DFT results

Task: estimate the r2SCAN molecular dynamics result for a recoil event initiated on the carbon sublattice of hexagonal carborundum [P63mc] (4H, one of the inequivalent sites, 4 bonds to Si, 192-atom cell, T = 0 K, recoil ~3° off [0001], 68° off the vector to a bonded neighbor, impact parameter b = 0.2 Å for Si lying 3.1 Å ahead).
Answer: greatest kinetic energy of any other atom (after a recoil of 11.9 eV) 1.3 eV, greatest kinetic energy of any other atom (after a recoil of 14.3 eV) 1.7 eV, greatest kinetic energy of any other atom (after a recoil of 17.2 eV) 2.3 eV, greatest kinetic energy of any other atom (after a recoil of 20.6 eV) 4.3 eV, greatest kinetic energy of any other atom (after a recoil of 24.8 eV) 6.9 eV and greatest kinetic energy of any other atom (after a recoil of 29.7 eV) 10.1 eV

Task: estimate the r2SCAN molecular dynamics result for a recoiling Sb atom in GaSb [F-43m] (bonded to 4 Ga, 144-atom cell at 0 K, kicked about 3° off [110], 33° from pointing at a bonded neighbour, on a line that passes 0.2 Å from the Sb atom 4.3 Å ahead).
Answer: greatest kinetic energy of any other atom (after a recoil of 17.2 eV) 4.5 eV

Q: What does r2SCAN molecular dynamics give for a recoiling Te atom in Sb2Te3 (tetradymite structure, bonded to 6 Sb, 140-atom cell at 0 K, at r2SCAN+rVV10's lattice, kicked along [0.61 -1 0.39 -0.08], 37° from pointing at a bonded neighbour, on a line that passes 1.6 Å from the Te atom 4.0 Å ahead)?
A: The greatest kinetic energy of any other atom (after a recoil of 20.6 eV) is 3.7 eV.

Q: What does r2SCAN molecular dynamics give for a recoil event initiated on the selenium sublattice of tungsten(IV) selenide (2H, 3-fold W-coordinated PKA, 150 atoms, T = 0 K, r2SCAN+rVV10 lattice constants, PKA direction [-1 0.24 0.76 0.03] at 38° to a bond, impact parameter 1.0 Å on the Se atom 3.1 Å ahead)?
A: The greatest kinetic energy of any other atom (after a recoil of 27.1 eV) is 6.3 eV and the greatest kinetic energy of any other atom (after a recoil of 29.7 eV) is 7.5 eV.